Calculated properties

Calculations on C_i near the SiO₂/4H-SiC(11-20) interface (within the a-SiO₂ film, 0.9 Å away from interface no. 1, (1 C, 2 Si)-coordinated at net charge +2, (1 C, 2 Si)-coordinated at net charge -2) with HISS (remark: one site in one model; includes a wider rearrangement of the stack; the defect moves or rebonds away from this site; not converged with the cell's size; the same calculation in HSE06 missed its lab check) yield an effective correlation energy U_eff at charge state -1 of 0.69 eV.

With r²SCAN, we obtain for Zr_Ga–C_O in beta-gallium sesquioxide (charge -1, at a 6-fold site of Ga and a 4-fold site of O, C1 symmetry, local vibrational mode: the only one, mainly a stretch of Ga-C) (remark: its lab check passed, but had no case like this) a harm. freq. of 928 cm⁻¹ and a vibrational frequency in the harmonic approximation with the defect's C labelled as ¹³C rather than ¹²C of 895 cm⁻¹.

With rev-vdW-DF2, we obtain for HCl* on Al-terminated RuAl(100) (remark: this method missed its lab check on binding energies) a free energy of adsorption with harmonic vibrational contributions at 200 °C and 10 Pa of 0.67 eV, a free energy of adsorption with harmonic vibrational contributions at 300 °C and 10 Pa of 0.86 eV and a free energy of adsorption with harmonic vibrational contributions at 400 °C and 10 Pa of 1.06 eV.

With PBEsol, we obtain for SrHfO₃ in its perovskite form ((110) epilayer, biaxial strain 0%, SG P-1, pseudocubic a ≤ b, single domain, T = 0 K, const. strain) (remark: not checked against measurements) a lowest principal static dielectric constant of 27.8, an intermediate principal static dielectric constant of 31.0 and a largest eigenvalue of the static dielectric tensor of 31.9.

Calculations on the reaction Mo(cht)(CO)3 → Mo(cht)(CO)2* + CO* (Mo(cht)(CO)3 = tricarbonyl(cycloheptatriene)molybdenum) at a full inhibitor layer of butanethiol (bound by BuSH → C4H9S* + ½ H2; 5.6 per nm²) on pristine (100) surface of TiN (1.78 nm² supercell, gas pressure 10 Pa) with transition-state theory on r²SCAN+rVV10 (remark: not checked against measurements; from a constrained structure, not a true saddle; its electronic state is in doubt; the reference layer relaxed to a lower form; with estimated vibrations) yield a log10 of the prefactor of the reaction from the adsorbed state in s⁻¹ at 250 °C of 10.8 and a log10 of the forward rate constant from the adsorbed state (s⁻¹) at 250 °C of -55.6.

Calculations on solid Ga(C2H6Se)Cl3 (C2H6Se has SMILES C[Se]C) (molecular crystal, space group Pbcm, 4 formula units per primitive cell) with rev-vdW-DF2 yield a mass density of 2.340 g cm⁻³, a shortest cell axis length of 6.185 Å, an intermediate lattice parameter of 10.369 Å, a largest of the lattice parameters a, b and c of 12.621 Å and a lowest optical phonon frequency at q = 0 of 12 cm⁻¹.

Calculations on an O atom (bonded to 3 In and 1 Ga; 3.96 Å from the defect) at interstitial H (charge -1; as H on metal; nearest metals Zn at 1.6 Å, Zn at 1.9 Å, In at 2.5 Å, Zn at 2.7 Å and In at 2.8 Å) in a-InGaZnO₄ (cooling rate 3 K/ps) with r²SCAN (remark: such values missed their lab check; a learned potential made the glass; usually not the lowest form at this charge; includes a lasting rearrangement of the glass) yield a nuclear quadrupole coupling constant C_Q of ¹⁷O of 2.42 MHz and a ηQ of 0.54.

With r²SCAN+rVV10 with HSE06 band edges, we obtain for W on B's site in h-BN (space group P63/mmc) (remark: spin-orbit coupling matters here, and is left out; less sure for a partly filled d or f shell; the host's gap may be too narrow) a (+/0) thermodynamic transition level above the valence band edge of 3.06 eV, a (+/0) thermodynamic transition level below the conduction band edge of 2.45 eV, a (0/-) thermodynamic transition level above the valence band edge of 3.77 eV and a (0/-) thermodynamic transition level below the conduction band edge of 1.74 eV.

With r²SCAN + one-dimensional multiphonon theory with HSE06 coupling, we obtain for the Re_Ge defect in α-germanium (M_tot = 1 μ_B at q = 0, M_tot = 0 μ_B at q = -1) (remark: one charge would lose its carrier to a band; other routes probably dominate; such values missed their lab check badly, and real capture can be far faster) a direct multiphonon hole capture cross-section at 300 K, charge state -1 of 1e-21 cm².

With r²SCAN, we obtain for a Ga atom (bonded to 4 O; to 5 O without the defect; 2.96 Å from the defect) at interstitial H (charge -1; as a hydroxyl; nearest metals Ga at 2.5 Å, Ga at 2.5 Å, Ga at 2.7 Å, Ga at 3.0 Å and Ga at 3.1 Å) in a-InGaO (In:Ga = 1:5) (remark: not checked against measurements; a learned potential made the glass; metals trap two of the electrons, and in HSE06 such forms are almost never as stable as charge +1; includes a lasting rearrangement of the glass; without the cell's charged background, about 0.2 eV higher per unit of positive charge; with the core hole its sign may differ) a ΔEB(Ga 1s, initial state) with respect to the pristine-film Ga average of -0.33 eV and an initial-state Ga 1s core-level shift (CLS) from the same atom's binding energy in the pristine structure of -0.06 eV.

Calculations on an O atom (bonded to C and Si; one of 2 alike) of gaseous dimethoxydimethylsilane (SiMe2(OMe)2) (isolated molecular species) with r²SCAN+rVV10 yield a bonded O–C distance of 1.42 Å and a bonded O–Si distance of 1.65 Å.

With r²SCAN-D4//ωB97X-D3(BJ), we obtain for TeF₂⁻ formation by electron attachment to gas-phase TeF₃ with loss of a neutral fluorine atom (remark: not checked against measurements) a thermodynamic threshold (T = 0 K) of 1.16 eV.

With PBE0-D3(BJ)//ωB97X-D3(BJ), we obtain for gaseous W(CO)5(PH3) (name: pentacarbonyl(phosphine)tungsten) (remark: not checked against measurements) a vertical ionization potential of 8.04 eV, an IE_ad of 7.92 eV and a vertical electron affinity of 0.44 eV.

With a collision-limit estimate on r²SCAN-D4//PBE0-D3(BJ), we obtain for the gas-phase reaction Nb(CF3)Cl4 → NbCl4 + CF3 (remark: not checked against measurements) an upper bound on log10(k∞/s⁻¹) at 200 °C of 3.0, an upper bound on log10(k∞/s⁻¹) at 300 °C of 5.8 and an upper bound on log10(k∞/s⁻¹) at 400 °C of 7.7.

With LAK with a full core hole on r²SCAN geometries, we obtain for an O atom (neighbours Ga at 1.90 Å (which has 5 O), Ga at 2.01 Å (5 O), Ga at 2.07 Å (5 O), In at 2.26 Å (6 O)) in amorphous In-Ga oxide (In:Ga = 1:1) (defect-free, quenched sample 1, 1 eV broadening, energy scale calibrated to ZnO's measured peak) (remark: such values missed their lab check; a learned potential made the glass) a X-ray absorption peak energy Ep (O K edge, 5th of 5 peaks) of 544.2 eV.

Calculations on A15 Mo₃Ge with LAK (remark: not checked against measurements) yield a ρ₀λ product (constant mean free path approximation) of 9.37 ×10⁻¹⁶ Ω m².

With HSE06-D3(BJ)//r²SCAN+rVV10, we obtain for the reaction Zr* + 4 F* + CH4(g) → Zr vacancy + ZrF3(CH3)(g) + HF(g) at a top Zr atom (originally bonded to 6 F) on β-phase ZrF₄(-111) (1.80 nm² slab cell) (remark: r2SCAN+rVV10 missed its lab check on which materials etch) a ΔE_rxn per atom removed (overall reaction) of 4.68 eV.

Calculations on the aqueous conversion of [WO2(H3SiO4)(OH)(H2O)2] (distorted octahedral, singlet, ligand bound by 1 O, protonated at O ×3) to [WO(H3SiO4)(OH)3(H2O)] (octahedral, singlet, ligand bound by 1 O, protonated at O ×3) (balanced by liquid water; ligand, in any protonation state: silicate) with ωB97M-V/SMD//B3LYP-D4 with no outer waters (remark: not checked against measurements) yield a standard Gibbs energy difference (products − reactants) at 25 °C of 14.0 kJ/mol.

Calculations on YPtIn (space group P-62m, hexagonal) (crystal structure from r2SCAN) with HSE06 + Boltzmann transport with a constant relaxation time (remark: the same calculation in r2SCAN missed its lab check on Hall coefficients for a constant mean free path; so anisotropic that a polycrystal's value can lie far from the mean) yield an ordinary RH (B ∥ a, B → 0, 295 K) of 2.26 ×10⁻¹⁰ m³/C, a low-field ordinary RH (295 K, H ∥ c) of 14.9 ×10⁻¹⁰ m³/C and a direction-averaged ordinary low-field Hall coefficient RH at 295 K (negative for electrons) of 6.49 ×10⁻¹⁰ m³/C.

With r²SCAN with HSE06 band edges, we obtain for the Feᵢ defect in elemental silicon-I (remark: a lower state may be missing; such peaks were too low in GaN) a peak emission energy Eem for electron capture at charge +1 (if radiative) of 0.63 eV.

Calculations on gaseous MoH⁻ (quintet, anion of: molybdenum monohydride) with B2GP-PLYP-D3(BJ)//ωB97X-D3(BJ) (remark: a ground state's spin is unsure; spin-contaminated) yield a quintet → septet electronic energy change ΔEel of 0.12 eV.

Calculations on the decomposition of surface-bound PF₂O to surface-bound PF₂ and oxygen adatom on Ir(111) with RPBE//rev-vdW-DF2 (remark: not checked against measurements) yield a reaction energy at infinite separation of the adsorbed species of 0.54 eV.

Calculations on the gas-phase abstraction TiCpCl3 + H → TiCpCl2 + HCl with ωB97X-D3(BJ) yield a length of the reacting Ti–Cl bond in the first reactant of 2.21 Å, a Mayer bond order (MBO) of the reactive Ti–Cl bond in the first reactant of 1.14 and a q_Hirshfeld(Ti) in the first reactant of 0.35 e.

With optB88-vdW//rev-vdW-DF2, we obtain for CH₃CH₂CHC on Co/Si-terminated CoSi₂(110) (remark: the same calculation in rev-vdW-DF2 missed its lab check) a formation energy relative to CH₄(g) and H₂(g) of 3.21 eV.